DFT results

rVV10 predicts that HfTa₂VS₈ (space group P2/m) has a net magnetic moment μ of 0.15 Bohr magnetons per atom. r²SCAN gives W3MoO12 (space group I4mm) (+2% biaxial strain in the (110) plane, other dimensions held) (remark: doubtful) a directionally averaged hole effective mass (harmonic mean) of 1.637 m_0. r²SCAN gives Ti4Ru6Bi2SbAs (space group Cm) (-2% biaxial strain in the (001) plane) a largest Sb–ligand distance in the first coordination shell of 3.138 Å and an out-of-plane strain ε_⊥ for the (001) orientation of 1.868 %. r2SCAN+rVV10 predicts that Mn3Ga (space group P63/mmc) (remark: doubtful) has an orbital contribution to the magnetic moment of the most magnetic element of 0.002 μ_B. When Sc2O3 (C2/m) is measured, the density is 4.163 g/cm³ (monoclinic). HSE06 gives monoclinic Sc₂O₃ a lattice parameter along the a axis of 13.23 Å, a unit-cell parameter b of 3.189 Å, a c-axis length of 7.982 Å, a mass density of 4.151 g/cm³, a mean nearest-neighbour distance of 2.068 Å and a β angle of the conventional unit cell of 100.6 deg. WC predicts that Ca₂RuPdZn (space group Imm2) has a DOS near E_F (about ±0.2 eV) of 0.602 states/eV per atom. SevenNet-l3i5 (machine-learned potential) gives Pb3Zn3S2Se4 (space group P-3m1) (remark: without LO-TO splitting) a highest-frequency Γ mode without LO–TO splitting of 234 cm⁻¹. r²SCAN gives cubic KTaO₃ (-2% isotropic strain within the (110) plane) a strain-induced change in total energy of 14.64 meV atom⁻¹ and a ⟨σ_∥⟩ (tension positive) of -9.202 GPa. GFN1-xTB (tight binding) gives Pd₈Ag (space group I4/mmm) a lowest q = 0 optical phonon frequency ν_opt (minus sign if imaginary) of -35.16 cm⁻¹. r²SCAN predicts that CaSb₂O₄ (space group I4/mmm) (same cell size and shape as CaIn₂O₄) has a mean nearest-neighbour distance of 2.083 Å and an average nearest-neighbor distance at the 6-coordinate Sb site of 2.354 Å. SevenNet-l3i5 (machine-learned potential) gives LaY₂Co₄In₂ (space group C2/m) a bulk modulus B of 79 GPa. PBEsol gives CoIn₃ (space group P4₂/mnm) (+1.6% isotropic strain within the (100) plane) a DOS near E_F (about ±0.4 eV) of 0.458 states/eV per atom, a strain-induced change in total energy of 4.823 meV atom⁻¹ and a ⟨σ_∥⟩ (tension positive) of 2.297 GPa. rVV10 predicts that rock-salt LaN has a VRH shear modulus G of 68.29 GPa, an E_Hill of 172.7 GPa, a C11 of 207.1 GPa, a C12 of 79.51 GPa, a C44 of 71.48 GPa and a Hill-averaged Poisson ratio of 0.264. PBEsol gives IrNi₃Ti₆Al₂ (space group P3m1) a volume per atom of 14.1 Å³/atom. r²SCAN gives Ti₄MoSe₈ (space group C2/m) (remark: doubtful: it includes the strain energy of another functional's geometry) a ΔH_f of -1.17 eV/atom. r2SCAN+D4 predicts that C₄S₆ (space group P2₁/c) (at p = 3 GPa) has a directionally averaged hole effective mass (harmonic mean) of 0.942 m_0.